Computed values

compound  space group  method  remark  result
half-Heusler yttrium platinum antimonide  -  r²SCAN  -  ε<sub>s</sub> 19
Sn<sub>2</sub>Ti<sub>5</sub>  C2/m, No. 12  r²SCAN  -  net spin moment 0.0 Bohr magnetons per atom
HfMnSr<sub>2</sub>O<sub>6</sub>  I4/m, No. 87  HSE  -  computed energy band gap 3.5 eV
Ba2CaRhV2F14  C2/c  Boltzmann equation in r2SCAN+U  -  wave-like tunneling fraction of the lattice thermal conductivity at room temperature from the Boltzmann transport equation with r2SCAN+U 35.99 %; mean phonon Γ/ω (r2SCAN+U, 300 K) 4.4 %
Ag2MoO4  Fd-3m  a photodiode's simulation (drift-diffusion, with HSE06's gap and AMSET on r2SCAN's bands)  for evenly absorbed light, since the calculation absorbs none  photodiode 3 dB bandwidth 0.22 GHz; photodiode saturation current density 47.8 A/cm²
Ti8C3N4  C2/m  r²SCAN  -  minimum over directions of the phonon-limited resistivity ρ at room temperature (r2SCAN, with SOC correction if any) 19.70 μΩ-cm
CoFe<sub>4</sub>SiB<sub>2</sub>  I4/mcm, No. 140  r²SCAN  -  modulus of elasticity in shear 110 GPa; modulus of elasticity 281 GPa
Ba3SrNb2O9  P63/m  HSE  -  computed minimum direct band gap 5.34 eV; computed band gap with SOC 5.31 eV; density ρ 5.57 g cm⁻³; energy relative to the most stable decomposition products -24 meV per atom